{"formula": "Ni4TiSnO8", "sg": "F-43m", "xc": "rigid-ion Morse (force field)", "remark": "not the ground state", "lowest optical phonon frequency at Γ (imaginary shown as negative) [cm⁻¹]": 144.3}
{"formula": "Ni₂SSe", "sg": "P6̄m2, no. 187", "xc": "GGA-PBE", "lowest optical phonon frequency at Γ (imaginary shown as negative) [cm⁻¹]": 95.67}
{"formula": "WMoO₆", "sg": "P4mm, no. 99", "xc": "GGA-PBEsol", "lowest optical phonon frequency at Γ (imaginary shown as negative) [cm⁻¹]": -267.4}
{"formula": "MoTe₂ (molybdenum ditelluride)", "case": "freestanding sheet", "xc": "r²SCAN", "lowest optical phonon frequency at Γ (imaginary shown as negative) [cm⁻¹]": 117.5}
{"formula": "rock-salt zirconium nitride", "sg": "Fm3̄m, no. 225", "case": "-1.5% biaxial strain in the (001) plane", "xc": "r²SCAN", "lowest optical phonon frequency at Γ (imaginary shown as negative) [cm⁻¹]": 470.3}
{"formula": "stannite Cu₂HgSiTe₄", "case": "-3.6% biaxial strain in the (001) plane", "xc": "MACE-MPA-0 (machine-learned potential)", "lowest optical phonon frequency at Γ (imaginary shown as negative) [cm⁻¹]": 38.66}
{"formula": "Ba₂InSbTe₅", "sg": "Cmc2₁, no. 36", "xc": "MACE-MPA-0 (machine-learned potential)", "lowest optical phonon frequency at Γ (imaginary shown as negative) [cm⁻¹]": 21.92}
{"formula": "WSSe", "case": "freestanding sheet, -0.8% biaxial strain in its plane", "xc": "Stillinger-Weber (force field)", "lowest optical phonon frequency at Γ (imaginary shown as negative) [cm⁻¹]": 201.6}